Computed values

Q: What does r²SCAN give for rhombohedral Ba2PdPtGa6 (space group No. 166)?
A: The quadrupole coupling size (Pd) is 13.2 MHz, the highest NQR line (Pd) is 3.96 MHz, the field gradient Vzz (Pt) is 1.78 ×10²¹ V/m² and the field gradient's asymmetry (Pt) is 0.00.

Q: What does r²SCAN give for Ir-193 Moessbauer spectrometry of tetragonal Mn2Co2Ir2AlSi (space group No. 115)?
A: The quadrupole splitting (Ir) is -0.32 mm/s, the field gradient Vzz (Ir) is -1.85 ×10²¹ V/m² and the field gradient's asymmetry (Ir) is 0.94.

Q: What does r2SCAN+rVV10 with HSE06 band edges give for Fd-3m MgAl2O4(111) on P3121 GeO2(10-10)?
A: The valence offset (film less substrate) is 0.10 eV and the conduction offset (film less substrate) is 1.94 eV.

Q: What does r2SCAN + spin-orbit coupling give for D019 Co3Pt (space group No. 194)?
A: The orbital moments (spins along c, Co) is 0.076 μB, the orbital moments (spins along c, Pt) is 0.085 μB, the orbital moments (spins along a, Co) is 0.077 μB and the orbital moments (spins along a, Pt) is 0.087 μB.

Q: What does r2SCAN + spin-orbit coupling give for Cr2RuN (space group R3m)?
A: The orbital moments (spins along b, Ru) is 0.007 μB.

When Ba3V2O8 (R-3m) is measured, the optical gap is 4.0 eV (rhombohedral, fundamental absorption boundary, optical absorption).
Q: What does G0W0@r2SCAN give for rhombohedral barium orthovanadate (Ba3V2O8) (space group No. 166) (on the r2SCAN structure)?
A: The computed least direct gap is 6.13 eV.

Task: estimate the r2SCAN with HSE06 band edges result for substitutional Gd on the Zn site in triclinic ZnGa3ON3 (space group No. 1) (site 1a at 0.66 0.84 0.75) (remark: further charges may be stable; 4f levels left out).
Answer: transition level above valence band (+1/0) 2.58 eV and transition level below conduction band (+1/0) 0.03 eV

Q: What does r²SCAN give for monoclinic ordered Ga0.125Al0.875N (space group No. 8) (remark: signs depend on the cell's orientation)?
A: The electrons' part of the Pockels coefficient (r11) is -0.49 pm/V, the electrons' part of the Pockels coefficient (r21) is -0.07 pm/V, the electrons' part of the Pockels coefficient (r31) is -0.07 pm/V, the electrons' part of the Pockels coefficient (r53) is -0.07 pm/V and the electrons' part of the Pockels coefficient (r62) is -0.06 pm/V.

Task: estimate the r2SCAN+rVV10 result for Bi2SbTe3 (space group P-3m1).
Answer: field gradient Vzz (Sb) 0.39 ×10²¹ V/m², quadrupole coupling size (Sb) 5.11 MHz and highest NQR line (Sb) 1.53 MHz

Q: What does r²SCAN give for Ba2TbNbO6 (space group I4/m)?
A: The electron polaron mass is 2.1 m_e.

Task: estimate the r2SCAN shifted to the HSE06 gap result for trigonal Ba3CdTc2O9 (space group No. 164).
Answer: direct absorption at 589 nm 47 per μm

Q: What does r2SCAN+rVV10 shifted to the HSE06 gap give for triclinic C26H30Co2N16O6 (space group No. 2)?
A: The onset of direct absorption at 10 per μm is 3.97 eV.

Task: estimate the r2SCAN+rVV10 result for orthorhombic Sr2Cu (space group No. 62).
Answer: states at the Fermi level 0.56 per eV per atom

Task: estimate the r²SCAN result for orthorhombic Ca2NbO4 (space group No. 55).
Answer: net magnetic moment 0.00 μB/atom

Task: estimate the r2SCAN with HSE06 band edges result for Cu/AlGaSb2(001) (remark: this method failed a lab check: a barrier's change between two contacts on one III–V crystal; this method failed a lab check: a barrier's change between two nitrides or other such compounds on Si or Ge).
Answer: electron barrier 0.44 eV and hole barrier 0.41 eV

Q: What does r²SCAN give for rhombohedral Cs2Cu3IrF12 (space group No. 166)?
A: The computed band gap with spin-orbit coupling is 0.66 eV.

Q: What does HSE06 + spin-orbit coupling give for tetragonal palladium oxide?
A: The undoped Seebeck coefficient (a, 600 K) is 344 μV/K, the undoped Seebeck coefficient (a, 900 K) is 249 μV/K, the undoped Seebeck coefficient (c, 600 K) is -397 μV/K and the undoped Seebeck coefficient (c, 900 K) is -316 μV/K.

Task: estimate the r²SCAN result for orthorhombic barium aluminate (BaAl2O4) (space group No. 40) (at 300 K).
Answer: four phonon percent of heat carrying phonons scattering 7 and tunnelling percent of conductivity 31

Q: What does r2SCAN + spin-orbit coupling give for tetragonal CoNiRh4Ga2 (space group No. 123)?
A: The magnetic anisotropy constant is 0.30 MJ/m³, the magnetic anisotropy energy is 0.099 meV per magnetic atom, the magnetic anisotropy field is 1.4 T, the magnetic hardness parameter is 1.10 and the bound on the energy product is 62 kJ/m³.

Task: estimate the r2SCAN + spin-orbit coupling result for NiPd3Zn (space group C2/m).
Answer: orbital moments (spins along [−0.05 0 1], Ni) 0.069 μB

Task: estimate the r²SCAN result for orthorhombic Sr2Ir2Zn (space group No. 71).
Answer: quadrupole coupling size (Ir) 369 MHz and highest NQR line (Ir) 202 MHz

Task: estimate the r²SCAN result for orthorhombic MoMnP (space group No. 62).
Answer: Neel temperature 391 K, mean field temperature 525 K, Curie Weiss temperature -133 K, magnon bandwidth 222 meV and fastest magnon speed 52 km/s

Task: estimate the r2SCAN+rVV10 result for tetragonal NbP(001) on hexagonal Pd2Ge(10-11) (remark: the work of separation and contact potential missed their lab checks).
Answer: work of separation 2.23 J/m² and contact potential 0.02 eV

Task: estimate the r²SCAN result for Au-197 Moessbauer spectrometry of tetragonal Pd4Au4Zn (space group No. 139).
Answer: quadrupole splitting (Au) -0.81 mm/s, field gradient Vzz (Au) -7.49 ×10²¹ V/m² and field gradient's asymmetry (Au) 0.37